Simulation summary

Compound, Symmetry, Case, Method, Refractive index at 589 nm (for photon energies below the direct gap), Birefringence at 589 nm (if below the direct band gap)
Ca4NCl5, C2/m, "gap: HSE06, wavelength: 589, thickness: 500", "r2SCAN with independent particles and HSE06's gap, at 589 nm", 1.86, 0.027
Rb3CuO2, P21/c, "gap: HSE06, wavelength: 589, thickness: 500", "r2SCAN with independent particles and HSE06's gap, at 589 nm", 1.82, 0.024
MgInGaO4, R3m, "gap: HSE06, wavelength: 589, thickness: 500", "r2SCAN with independent particles and HSE06's gap, at 589 nm", 1.89, 0.027
hexagonal perovskite Ba5Nb4O15, -, "gap: HSE06, wavelength: 589, thickness: 500", "r2SCAN with independent particles and HSE06's gap, at 589 nm", 2.19, 0.107
MgMnTe2, P-4m2, "gap: HSE06, wavelength: 589, thickness: 500", "r2SCAN+rVV10 with independent particles and HSE06's gap, at 589 nm", 2.54, 0.044
ScVO3, Ibca, "gap: HSE06, wavelength: 589, thickness: 500", "r2SCAN+U with independent particles and HSE06's gap, at 589 nm", 2.16, 0.086
Al4Ge2O8(OH)F3, Pc, "gap: HSE06, wavelength: 589, thickness: 500", "r2SCAN with independent particles and HSE06's gap, at 589 nm", 1.66, 0.007
Ag2Zn2Mo3O12, P1, "gap: HSE06, wavelength: 589, thickness: 500", "r2SCAN+U with independent particles and HSE06's gap, at 589 nm", 2.14, 0.039